DFT results

With HSE06, we obtain for TiWCSi [R3m, No. 160] a computed band gap of 0.00 eV. With GLLB-SC, we obtain for LiCd2GaS4 [I-4, No. 82] a hole mass (harmonic mean over directions) of 0.582 m_e. With LDA, we obtain for LaMnTiGe2 [I-4m2, No. 119] (remark: without LO-TO splitting) a highest zone-center phonon frequency of 307 cm⁻¹. With MACE-MPA-0 (machine-learned potential), we obtain for Fe3Pd [Immm] (remark: without LO-TO splitting) a highest zone-center phonon frequency of 243 cm⁻¹. Calculations on LaAgGa [P63/mmc] with PET-OMat-S (machine-learned potential) yield a volume of 24.2 Å³ per atom. Calculations on Co3NiSe4S4 [C2/m, No. 12] with PET-OMat-S (machine-learned potential) (remark: doubtful: it includes the strain energy of another functional's geometry) yield a formation energy of -0.29 eV per atom. Calculations on W2NiPt [Pmmm, No. 47] with r2SCAN yield a bulk modulus of 297 GPa. With AM05, we obtain for δ-Al3Ni2 ([1-100]–[0001] shear strain: +0.75%) a computed band gap of 0.00 eV.